DFT results

Q: What does HISS give for self-trapped holes (a peroxide at charge +2) in amorphous InGaZnO4 (cooled at 270 K/ps) (mean over sites at the top of the valence band, Fermi level at the conduction band minimum, against the perfect film) (remark: a learned potential made the glass; not checked against measurements, and a related check on crystals missed)?
A: The defect formation energy, q = +2 is 4.50 eV.

Task: estimate the LC-ωPBE-D3(BJ)/SMD//B3LYP-D4 result for the reaction of HF with GeHF2–SiH3 (model compound for SiGe) that cleaves the Ge–Si linkage in aqueous solution (associative alternative to the lowest reaction path identified, at 1 M etchant with 3 more explicit waters) (remark: this method missed its lab check; ωB97M-V's barriers for Ge and SiGe are far above those from measured etch rates).
Answer: largest free energy barrier at 25 °C measured from the reactants or any preceding minimum 190.8 kJ/mol

Q: What does r2SCAN on HSE06 geometries give for a C atom occupying an O lattice site (C_O) in monoclinic HfO4Zr [Pc, No. 7] (polar orthorhombic phase, Hf and Zr in alternate (001) planes, charge +1, spin 1/2, on the O site with 2 Hf and 2 Zr at a mean 2.19 Å, about C1 symmetry, nucleus: O with 2 Hf at 2.13 to 2.23 Å and 2 Zr at 2.15 to 2.24 Å, 2.79 Å from the atom with the most spin) (remark: this charge is never the stable one)?
A: The CQ(¹⁷O) is -1.14 MHz and the spin density integrated over the atom's Voronoi cell is 0.019 electrons.

Task: estimate the transition-state theory on optB88-vdW//r2SCAN+rVV10 result for the reaction [C4H9N]H* + Ru(EtCp)2 → [C4H9N]Ru(EtCp)* + EtCpH (Ru(EtCp)2 = bis(ethylcyclopentadienyl)ruthenium) at a full inhibitor layer of butylamine (bound by BuNH2 → C4H10N* + ½ H2; 5.6 per nm²) on bare TiN(100) (1.78 nm² cell, gas at 10 Pa) (remark: not checked against measurements; a structure isn't fully relaxed; from a constrained structure, not a true saddle; its electronic state is in doubt; the final products' energy is unknown; with estimated vibrations).
Answer: base-10 logarithm of the per-site net rate in s⁻¹ at 150 °C, assuming no competing reactions -81.4, base-10 logarithm of the per-site net rate in s⁻¹ at 250 °C, assuming no competing reactions -66.0 and base-10 logarithm of the per-site net rate in s⁻¹ at 350 °C, assuming no competing reactions -55.5

Q: What does ωB97X-D3(BJ) give for gaseous Rh(SiCl3)(CO)2?
A: The permanent dipole moment is 1.31 D.

Task: estimate the r2SCAN result for N on O's site next to interstitial H in HfSiO4 [I41/amd] (charge 0, C1 symmetry, local vibrational mode: the highest of 3, mainly a stretch of N-H).
Answer: harmonic vibrational frequency 3366 cm⁻¹, harmonic frequency with the defect's H replaced by D 2453 cm⁻¹ and harmonic wavenumber after ¹⁴N → ¹⁵N isotopic substitution at the defect N atom 3359 cm⁻¹

Q: What does ωB97X-D3(BJ) give for the reactant complex of the gas-phase protolysis Ir(EtCp)(chd) + HCOOH → Ir(HCOO)(chd) + EtCpH (singlet; EtCpH: 1-ethylcyclopentadiene, chd: 1,3-cyclohexadiene)?
A: The distance between the Ir and C atoms whose bond is broken in the reaction is 2.19 Å, the Mayer bond order for the iridium–carbon bond that undergoes cleavage in the reaction is 2.09, the distance between the H and O atoms whose bond is broken in the reaction is 0.99 Å, the Mayer bond order for the hydrogen–oxygen bond that undergoes cleavage in the reaction is 0.88, the d(Ir–O) for the bond formed by the reaction is 3.52 Å and the MBO of the Ir–O bond that forms in the reaction is 0.00.

Task: estimate the r2SCAN on r2SCAN+rVV10 geometries result for a C atom (in C2H6Al; bonded to 3 H and Al; one of 2 alike) of the adsorbed product of the step O-H* + AlMe3 → O-AlMe2* + CH4 on surface-hydroxylated (0001) α-Al2O3 (areal density of bridging OH = 15.3 nm⁻²) (surface coverage 0.73 nm⁻²) (remark: the product may have lower forms).
Answer: net Bader charge of the carbon atom in the ground state -0.68 e, net Bader charge of the core-ionized carbon atom, core-hole charge included -1.33 e, core-hole-induced increase in the adsorbate's Bader electron count (overestimates CT) 0.09 and spread of initial-state C 1s binding-energy shifts over like sites (maximum minus minimum) 0.17 eV

Task: estimate the transition-state theory on rev-vdW-DF2//r2SCAN+rVV10 result for dicarbonyl(methylcyclopentadienyl)(nitrosyl)molybdenum adsorbed on a full inhibitor layer of (dimethylamino)trimethylsilane (bound by SiMe3(NMe2) → SiC5H14N* + ½ H2; 2.0 per nm²) on bare W(110) (1.48 nm² cell, gas at 10 Pa) (remark: not checked against measurements; with estimated vibrations).
Answer: log10 of the equilibrium fractional coverage by the intact molecule at 250 °C, ignoring reactions -9.9

Task: estimate the LAK + Boltzmann transport with a constant relaxation time result for hexagonal B4Ir3Sc [P63/m, No. 176] (r2SCAN-relaxed structure) (remark: the same calculation in r2SCAN missed its lab check on Hall coefficients for a constant mean free path).
Answer: low-field Hall coefficient R0 for H ∥ a at T = 295 K 53.4 ×10⁻¹⁰ m³/C, ordinary weak-field Hall coefficient at 295 K with the field along the c axis (negative for electron-like carriers) 17.0 ×10⁻¹⁰ m³/C and orientationally averaged weak-field ordinary Hall coefficient at 295 K 41.3 ×10⁻¹⁰ m³/C

Q: What does LAK with a full core hole on r2SCAN geometries give for an O atom (neighbours In at 2.08 Å (which has 5 O), In at 2.14 Å (5 O), In at 2.23 Å (5 O), In at 2.26 Å (6 O)) in amorphous In2O3 (defect-free, quenched sample 3, 1 eV broadening, energy scale calibrated to ZnO's measured peak) (remark: not checked against measurements; a learned potential made the glass)?
A: The O K-edge XAS peak cross-section (1st of 3 peaks) is 1.05 Mb, the O K-edge XAS peak cross-section (peak 2 of 3) is 0.76 Mb and the O K-edge absorption cross section at the 3rd of 3 peaks is 0.34 Mb.

Q: What does PBEsol give for lutetium- and fluorine-doped TiO2 anatase (1 Lu in place of titanium and 1 F in place of oxygen in 8 formula units) (lowest arrangement found, stress-free, space group Cmm2, the ideal anatase cell's axes a ≤ b, single domain at 0 K and fixed strain) (remark: the same calculation in r2SCAN+rVV10 missed its lab check; the cell is polar, so this may be a frozen ferroelectric's response)?
A: The average static permittivity ⟨εs⟩ is 75.7, the static dielectric constant along a is 48.7, the static κ along the b axis is 155 and the c-axis static κ is 23.9.

Task: estimate the B3LYP-D4/C-PCM result for the third transition state in the aqueous cleavage of the Ti-N bond of Ti(OH)3-NH2 (a cluster model of the oxidised surface of a nitride of Ti) by H3PO4 (3 further explicit waters, etchant at 1 mol/L, a path on which the metal first binds the new group; at this point: Ti-N breaks and H transfer).
Answer: r(Ti–N_leaving) 3.001 Å and abs(ν_imag) 203 cm⁻¹

Q: What does RPBE-D3//r2SCAN+rVV10 give for Pt(MeCp)Me3 adsorbed on hydroxylated anatase TiO2(001), with 4.7 terminal OH per nm² (molecular adsorption, coverage 0.78 nm⁻²) (remark: not checked against measurements; the real surface's reconstruction is left out)?
A: The adsorption energy E_ads (negative = exothermic) is -0.83 eV.

Q: What does transition-state theory on ωB97M(2)//PBE0-D3(BJ) give for the gas-phase reaction SnCl2 + HF → SnFCl + HCl (remark: not checked against measurements; the saddle lies below the separated products; the reactants first form a complex; the barrier from the reactants' complex may be much higher)?
A: The decadic logarithm of the rate per molecule (s⁻¹) at T = 200 °C with 100 Pa of the co-reactant is 3.5, the decadic logarithm of the rate per molecule (s⁻¹) at T = 300 °C with 100 Pa of the co-reactant is 3.5 and the decadic logarithm of the rate per molecule (s⁻¹) at T = 400 °C with 100 Pa of the co-reactant is 3.4.

Q: What does DLPNO-CCSD(T)/CBS//B3LYP-D4 plus ωB97M-V/SMD solvation give for the Ge(SiH3)(OH)2-SiH3 + H2O2 reaction in water (Ge–Si bond oxidation, cluster model of SiGe) (no further explicit waters, etchant at 1 mol/L, one-step oxidation) (remark: this method missed its lab check)?
A: The Gibbs free energy of the reactant complex relative to the separated reactants at 25 °C is 19.6 kJ/mol, the Gibbs energy of the transition state relative to the separated reactants (Ge-O forms, Si-O forms, Ge-Si breaks, O-O breaks and H transfer, 25 °C) is 135.4 kJ/mol and the relative free energy of the product complex (PC) at 25 °C, with the sum of the isolated reactants set to zero is -456.2 kJ/mol.

Task: estimate the PBE0-D3(BJ) result for gaseous SeMe(OH).
Answer: permanent dipole moment 1.91 D, HOMO eigenvalue -6.33 eV, calculated HOMO/LUMO gap, ΔEH-L 5.40 eV, zero-point energy (ZPE) 133.9 kJ/mol, S° at T = 298 K 303 J/(mol K) and ω of the strongest IR band (harmonic) 359 cm⁻¹

Q: What does RPBE give for a Cu atom occupying a Ti lattice site (Cu_Ti) in orthorhombic SiTi [Pnma, No. 62] (remark: not checked against measurements)?
A: The defect formation energy relative to the lowest-energy Cu site at the Ti-rich limit where a native defect becomes spontaneous is 4.21 eV, the defect formation energy relative to the lowest-energy Cu site at the Si-rich limit where a native defect becomes spontaneous is 0.00 eV and the relative formation energy of Cu (most stable site = 0) at chemical potentials midway between the two limits is 1.01 eV.

Q: What does transition-state theory on rev-vdW-DF2//r2SCAN+rVV10 give for hexanethiol adsorbed on amorphous SiO2 with 4.1 OH per nm² (1.45 nm² cell, gas at 10 Pa) (remark: not checked against measurements; one patch of a glass that a learned potential made; the slab has a lower form)?
A: The log10 of the equilibrium fractional coverage by the intact molecule at 250 °C, ignoring reactions is -5.2.

Task: estimate the r2SCAN on PBEsol geometries result for Cu-site P impurity at the 60° dislocation (b = 1/2⟨110⟩) in cubic Cu [Fm-3m, No. 225] (b = 1/2⟨110⟩, line direction ⟨110⟩, slip plane (111), defect spacing of 7.6 Å along the line) (remark: this method missed its lab check).
Answer: defect–dislocation interaction energy, with attraction counted as positive 0.28 eV

Q: What does LAK + Boltzmann transport with a constant mean free path give for cubic Ru4Sb12Sr [Im-3, No. 204] (r2SCAN-relaxed structure) (remark: the same calculation in r2SCAN missed its lab check; may not be converged)?
A: The ordinary RH (295 K, B → 0) is 10.3 ×10⁻¹⁰ m³/C.

Task: estimate the ωB97M-V/SMD//B3LYP-D4 result for the first intermediate in the aqueous cleavage of the Si-N bond of Si(NH2)3-N(SiH3)2 (a cluster model of silicon nitride) by HF with HCl (3 further explicit waters, etchant at 1 mol/L, its parts already together, associative path; at this point: adduct).
Answer: WBI of the Si–N bond to the leaving group 0.74, intrinsic atomic orbital (IAO) charge on the Si center 1.72 e, IAO partial charge of the leaving nitrogen atom -1.33 e and Wiberg bond index of the newly formed Si–O bond 0.41

Task: estimate the detailed balance with unit sticking on r2SCAN+rVV10//rev-vdW-DF2 result for NO(ads) on Rh(111) (remark: the same calculation in rev-vdW-DF2 missed its lab check on binding energies; the slab's lower magnetic state isn't used).
Answer: log10(k_des/s⁻¹) at 200 °C -12.0, log10(k_des/s⁻¹) at 300 °C -7.0 and log10(k_des/s⁻¹) at 400 °C -3.5

Task: estimate the r2SCAN+rVV10 result for the etch step (*Ge)2(*GeH)Si(OH) + H2O(g) + H2O(g) → (*Ge)2Si(OH)2 + *GeH2 + H2O(g) (H2O breaking the Si-Ge dimer bond, with a second H2O as the proton's relay) on Si0.5Ge0.5(100)(2×1) with two H per dimer (one on each atom) (attack on the 2.46 Å bond of the Si with pre-reaction bonds to O (1.66 Å) and Ge (2.39, 2.39, 2.46 Å), in a cell of 1.22 nm²) (remark: one random arrangement of the alloy; so low a frequency is only rough).
Answer: lower bound on the imaginary frequency of the transition state 123 cm⁻¹

Q: What does PBEsol + Boltzmann transport with a constant mean free path give for TiIrSi [Pnma] (r2SCAN structure, axes b < a < c) (remark: not checked against measurements)?
A: The Δρ⊥/ρ0 (orbital, averaged over three axes, Bλ = 100 T·nm) is 1.1 %, the Δρ⊥/ρ0 (orbital, averaged over three axes, Bλ = 1000 T·nm) is 40 %, the orbital Δρ/ρ (B ∥ I, three-axis average, Bℓ = 100 T nm) is 0.70 % and the orbital Δρ/ρ (B ∥ I, three-axis average, Bℓ = 1000 T nm) is 20 %.

Q: What does transition-state theory on r2SCAN+rVV10 give for the reaction N-H* + TaCl5 → N-TaCl4* + HCl on a-Si3N4 surface bearing 4.3 NH2 groups and 4.3 NH groups per nm² (at a gas pressure of 10 Pa, in a 1.16 nm² simulation cell) (remark: this method missed its lab check on sticking probabilities; includes a surface proton's move; its edge-sharing tetrahedra may be unusually reactive; one patch of a glass that a learned potential made; the adsorbed by-product has given its proton to another atom; the slab has a lower form)?
A: The base-10 logarithm of the per-site net rate in s⁻¹ at 150 °C, assuming no competing reactions is 2.1, the base-10 logarithm of the per-site net rate in s⁻¹ at 250 °C, assuming no competing reactions is 3.9, the base-10 logarithm of the per-site net rate in s⁻¹ at 350 °C, assuming no competing reactions is 4.0 and the base-10 logarithm of the per-site net rate in s⁻¹ at 450 °C, assuming no competing reactions is 4.0.

Task: estimate the r2SCAN result for a pair made of the H interstitial and the H interstitial (H_i–H_i) in molybdenite (MoS2) [P63/mmc, No. 194] (2H polytype, at the measured lattice, charge 0, Ci symmetry, atom: one of the defect's two H, with 1 H as neighbours).
Answer: highest single-atom vibrational wavenumber with all other atoms frozen 2933 cm⁻¹, single-atom vibrational frequency along the axis of intermediate stiffness with all other atoms frozen 584 cm⁻¹ and Einstein wavenumber along the softest principal axis (all other atoms fixed) 442 cm⁻¹

Task: estimate the r2SCAN+rVV10 result for interstitial C inside the layer in free-standing monolayer 2H-MoTe2.
Answer: favoured charge state q for EF in the middle of the gap 0.00 e

Q: What does r2SCAN+rVV10 give for Si2H6 on the unhydroxylated, clean rutile SnO2(110) slab (molecular adsorption, coverage 0.78 nm⁻²) (remark: at best metastable, as a reacted form is lower in r2SCAN+rVV10)?
A: The energy cost of deforming the surface to its adsorbed geometry is 0.06 eV, the energy cost of distorting the adsorbate from its free geometry to its adsorbed geometry is 0.08 eV, the interaction term of the adsorption energy, with adsorbate and surface in their deformed geometries is -1.11 eV and the nonlocal correlation contribution to the adsorption energy (dispersion) is -0.33 eV.

Task: estimate the r2SCAN+rVV10//rev-vdW-DF2 result for the loss of one F atom from adsorbed AlFI to the Al/Ir-terminated IrAl(110) surface, leaving AlI* and F* (remark: the same calculation in rev-vdW-DF2 missed its lab check).
Answer: activation energy from the adsorbed reactant 1.09 eV

Task: estimate the rev-vdW-DF2 result for a 2-atom Ti cluster on 4H-SiC(0001), with one H on each top Si atom (lowest form found, including any reaction with the surface) (remark: the same calculation in r2SCAN+rVV10 missed its lab check; it reacts with the surface, and a lower structure may well be missing).
Answer: binding energy per atom relative to isolated adatoms (positive = bound) 1.67 eV, E/atom above the bulk metal 1.89 eV and per-atom atomisation energy of the adsorbed cluster into gas-phase atoms, leaving the clean slab 3.50 eV

Q: What does optB88-vdW//rev-vdW-DF2 give for H atom transfer from adsorbed SiH2F to the Si-terminated Mo5Si3(110) surface, leaving SiHF* (remark: not checked against measurements)?
A: The reaction energy for separately adsorbed reactants and products is -0.01 eV.